Calculated properties

scalar-relativistic ωB97M-V gives an isolated neutral Kr–Te atom pair (lowest electronic state found, relative to the separate atoms) (remark: not checked against measurements) an interaction energy ΔE_int at 0.7 Å of 948.9 eV, an interaction energy ΔE_int at 0.8 Å of 578.4 eV, an interaction energy ΔE_int at 0.9 Å of 362.0 eV, an interaction energy ΔE_int at 1 Å of 236.0 eV, an interaction energy ΔE_int at 1.1 Å of 159.1 eV and an interaction energy ΔE_int at 1.2 Å of 109.3 eV.
transition-state theory on optB88-vdW//r2SCAN+rVV10 predicts that (2,4-dimethylpentadienyl)(ethylcyclopentadienyl)ruthenium adsorbed on a full inhibitor layer of butanal (bound by butanal → C4H7O* + ½ H2; 3.8 per nm²), less one molecule per cell, on bare ruthenium(0001) (1.57 nm² cell) (remark: not checked against measurements; with estimated vibrations) has an Arrhenius E_a for molecular desorption at 250 °C of 0.86 eV, a log10 k_des (k_des in s⁻¹) for desorption of the intact molecule at 150 °C of 8.6, a log10 k_des (k_des in s⁻¹) for desorption of the intact molecule at 250 °C of 10.6 and a log10 k_des (k_des in s⁻¹) for desorption of the intact molecule at 350 °C of 11.9.
HISS gives an O vacancy near the interface of amorphous HfO2 on monolayer MoS2 (1.1 Å into the amorphous HfO2 from interface 1) (remark: one site in one model; shallow levels aren't counted; the defect moves or rebonds away from this site; a lower structure may be missing) an energetically favoured defect charge q throughout the energy gap of single-layer MoS2 of 2 e.
RPBE//r2SCAN+rVV10 gives the etch step *Hf + *OH + HBr(g) → *Hf-Br + H2O(g) (HBr turning OH into H2O; once the site has reacted with 1 HBr) on bare amorphous HfO2 surface (1.19 nm² cell) (remark: not checked against measurements; a better way to the gas may need less; one patch of a glass that a learned potential made; the barrier may be largely the molecule's release from another site) an overall activation energy with desorption included, taken as the largest climb from any state to a later one of 1.45 eV.
LAK on r2SCAN geometries predicts that InP (F-43m) with C on 3.12% of the In sites (6.1×10²⁰ cm⁻³) (periodic array of neutral dopants, at the undoped r2SCAN+rVV10 lattice, site symmetry 3m, no spin-orbit coupling) (remark: not checked against measurements; another form is close in energy, and other methods may prefer it) has a calculated centre of gravity of the minority-spin impurity band in the band gap above the top of the valence band of 1.37 eV, a calculated onset of the impurity band in the gap (minority spin, VBM set to zero) of 1.18 eV, a calculated top of the spin-down (minority) in-gap impurity band, referenced to the valence band top of 1.42 eV, a band filling of the minority-spin impurity states in the gap of 0.0 %, a C-projected weight of the in-gap impurity band (minority spin) of 28 % and an in-gap IB weight on the NN atoms of C (minority spin, ↓) of 15 %.
a collision-limit estimate on ωB97M-V//PBE0-D3(BJ) with Lindemann falloff predicts that the gas-phase reaction Al(N(CH3)2)2(CH3O) → Al(N(CH3)2)2 + CH3O (remark: not checked against measurements) has a log10 of the upper-bound first-order rate constant (s⁻¹) at 300 °C under 100 Pa of N2 of -25.4.
rev-vdW-DF2 gives MoCl5 on Co(0001) with every fcc hollow filled by H (coverage 1.19 per nm², intact) (remark: not checked against measurements; partly dissociated, with a bond stretched by over 18%) an adsorption energy (negative if bound) of -0.43 eV.
rev-vdW-DF2 predicts that the RhH(PF3)4* + H* → Rh(PF3)4* + H2* step on the (110) surface of RhAl with mixed Al/Rh termination (remark: the barrier may be too low, as DFT didn't follow the whole path) has a stretched Rh-H bond length in the TS geometry (bond breaking) of 2.33 Å, a d_TS(H–H) of the forming bond of 0.96 Å, a rigid-slab imaginary frequency at the first-order saddle point, given as a positive number of 563 cm^-1, a transition-state net Bader charge of the adsorbate of -0.66 e and a ZPVE correction to the forward barrier height of -0.07 eV.